Computed values

| crystal | space group | system | functional | remark | result |
|---|---|---|---|---|---|
| Al8SbAs7 | F-43m | vanadium (V, which isn't a vacancy) on Al's site, an ordered alloy, on the 16e site with 3 As + 1 Sb neighbours at a mean 2.49 Å, in the growth that favours it most, with chemical potentials relative to the elements of -0.4 eV for V and -0.32 eV for Al | r2SCAN with HSE06 band edges | not checked against measurements | formation energy (charge +1, Fermi level at VBM) 1.10 eV; formation energy (charge 0, Fermi level at VBM) 1.23 eV; formation energy (charge -1, Fermi level at VBM) 2.89 eV; formation energy (charge -2, Fermi level at VBM) 5.14 eV; midgap formation energy 1.23 eV |
| indium aluminum phosphide InAlP2 | P-4m2 | Ni substitutional on Al, under the most favourable growth conditions for the dopant, Δμ_Ni = -0.66 eV and Δμ_Al = -1.19 eV relative to the elemental phases | r2SCAN with HSE06 band edges | an unsure finite-size correction; not checked against measurements | formation energy (charge -3, Fermi level at VBM) 6.81 eV |
| cubic La2O3 | Ia-3 | Nb on La's site, on the 24d site with 6 O neighbours at a mean 2.45 Å, in the growth that favours it most, with chemical potentials relative to the elements of 0 eV for Nb and -2.12 eV for La | r2SCAN with HSE06 band edges | not checked against measurements | formation energy (charge +2, Fermi level at VBM) -5.98 eV; formation energy (charge +1, Fermi level at VBM) -2.00 eV; formation energy (charge 0, Fermi level at VBM) 2.09 eV; formation energy (charge -1, Fermi level at VBM) 6.55 eV; formation energy (charge -2, Fermi level at VBM) 11.26 eV; midgap formation energy -1.05 eV |
| Bi3SbTe6 | R-3m | interstitial Pd, ordered alloy, under the most favorable growth conditions for the defect, Δμ_Pd = -0.87 eV relative to the elemental phase | r2SCAN+rVV10 with HSE06 band edges | a lower state may be missing; the defect may not keep this charge in a larger cell; not checked against measurements | formation energy (charge +4, Fermi level at VBM) 1.94 eV; formation energy (charge +3, Fermi level at VBM) 1.61 eV; formation energy (charge +2, Fermi level at VBM) 1.33 eV; formation energy (charge +1, Fermi level at VBM) 1.15 eV |
| yttrium aluminum garnet (Y3Al5O12) | - | interstitial B, at the chemical-potential limit giving the lowest formation energy, Δμ(B) = -0.09 eV (elemental reference) | r2SCAN with HSE06 band edges | a lower state may be missing; not checked against measurements | formation energy (charge -2, Fermi level at VBM) 17.11 eV; formation energy (charge -3, Fermi level at VBM) 23.17 eV |
| 2H-MoSe2 | - | vanadium substitutional on Mo, μ_i = μ_i(pure element) for every species | HSE06 | not converged with the cell's size; a hybrid suits this metal reservoir poorly; not checked against measurements | formation energy (charge 0, Fermi level at VBM) 0.03 eV |
| Al4Sb3As | P-43m | interstitial O, ordered alloy, under the most favorable growth conditions for the defect, Δμ_O = -5.29 eV relative to the elemental phase | r2SCAN+rVV10 with HSE06 band edges | not converged with the cell's size; a lower state may be missing; not checked against measurements | formation energy (charge -1, Fermi level at VBM) 3.83 eV |
| gallium aluminum phosphide Ga3AlP4 | P-43m | Mg substitutional on Ga, ordered alloy, under the most favorable growth conditions for the defect, Δμ_Mg = -1.25 eV and Δμ_Ga = -0.86 eV relative to the elemental phases | r2SCAN with HSE06 band edges + a hydrogenic model with r2SCAN's band mass | not checked against measurements | formation energy (charge 0, Fermi level at VBM) 1.58 eV |